Computed values

Formula	Case	Theory	Remark	Reaction energy of the ligand's uptake [eV]
clean β-Ga2O3(010)	reaction Ga(tfac)* + Htfac(g) → Ga(tfac)2* + H* (on O) (tfac = trifluoroacetylacetonate) at a top Ga atom (originally bonded to 3 O), 1.37 nm^2 surface supercell	RPBE//r²SCAN+rVV10	not checked against measurements; crowded by its periodic images; the surface is metastable, as it has a lower form	-1.53
a-HfF4	reaction Hf* + F* + HI(g) → HfI* + HF(g) at a top Hf atom (originally bonded to 6 F), 1.39 nm^2 surface supercell	rev-vdW-DF2//r²SCAN+rVV10	not checked against measurements; one site of one small amorphous model	0.37
HfF4(100)	reaction Hf(HCOO)2* + F* + HCOOH(g) → Hf(HCOO)3* + HF(g) at a top Hf atom (originally bonded to 6 F), 1.52 nm² cell	r²SCAN+rVV10	not checked against measurements	-0.52
pristine bixbyite In2O3(111) surface	reaction In(CF3COO)2* + CF3COOH(g) → In(CF3COO)3* + H* (on O) at a top In atom (originally bonded to 5 O), 1.78 nm^2 surface supercell	ωB97M-V//r²SCAN+rVV10	not checked against measurements; a state may be metastable	-2.04
fluorinated α-Al2O3(0001) with 10.2 F/nm²	reaction Al* + F* + HCOOH(g) → Al(HCOO)* + HF(g) at a top Al atom (originally bonded to 3 F and 3 O), 1.37 nm² supercell with the surface rebuilt	ωB97M-V//r²SCAN+rVV10	not checked against measurements; the starting site has a lower form; the surface has many rebuilt forms, and lower ones may exist	-0.93
β-ZrF4(100)	reaction Zr(OiPr)* + F* + iPrOH(g) → Zr(OiPr)2* + HF(g) at a top Zr atom (originally bonded to 6 F), 1.54 nm² cell	r²SCAN+rVV10	not checked against measurements; a state may be metastable	0.15
defective α-AlF3(01-12) surface with one AlF3 added as an ad-unit	reaction Al* + F* + SiI4(g) → AlI* + SiFI3(g) at the added Al atom (originally bonded to 5 F), 1.92 nm^2 surface supercell	ωB97M-V//r²SCAN+rVV10	not checked against measurements	-0.12
GaF3(01-12) surface with one added formula unit of GaF3	reaction Ga(acac)2* + F* + Hacac(g) → Ga(acac)3* + HF(g) at the added Ga atom (originally bonded to 6 F), 2.01 nm^2 surface supercell	r²SCAN+rVV10	not checked against measurements; a state may be metastable; crowded by its periodic images	0.42
LaF3(0001)	reaction La(py)* + pyridine(g) → La(py)2* (py = pyridine) at a top La atom (originally bonded to 9 F), 1.33 nm² cell	HSE06-D3(BJ)//r²SCAN+rVV10	not checked against measurements; a state may be metastable	-0.04
non-crystalline HfO2 with 6.7 F atoms per square nanometre	reaction HfH2* + F* + SiH4(g) → HfH3* + SiH3F(g) at a top Hf atom (originally bonded to 5 F and 1 O), 1.19 nm^2 surface supercell	rev-vdW-DF2//r²SCAN+rVV10	not checked against measurements; one patch of a glass that a learned potential made; the surface is metastable, as it has a lower form	0.90
fluorinated (-111) facet of m-HfO2 carrying 18.3 F per square nanometre	reaction HfH* + F* + SiH4(g) → HfH2* + SiH3F(g) at a top Hf atom (originally bonded to already come out onto the surface, 6.3 Å from its site, and has 6 F), 1.31 nm² supercell with the surface rebuilt	ωB97M-V//r²SCAN+rVV10	not checked against measurements; the surface has many rebuilt forms, and lower ones may exist; the surface is metastable, as it has a lower form	0.96
SiO2(101) (α-cristobalite) with 4.9 F nm⁻²	reaction Si* + F* + H2O(g) → Si(OH)* + HF(g) at a top Si atom (originally bonded to 3 O and 1 F), 1.63 nm^2 surface supercell	rev-vdW-DF2//r²SCAN+rVV10	not checked against measurements	0.32
adsorbate-free rutile-type TiO2(110)	reaction Ti* + Htfac(g) → Ti(tfac)* + H* (on O) (tfac = trifluoroacetylacetonate) at a top Ti atom (originally bonded to 5 O), 1.15 nm^2 surface supercell	RPBE//r²SCAN+rVV10	not checked against measurements; sensitive to the slab's thickness	-0.12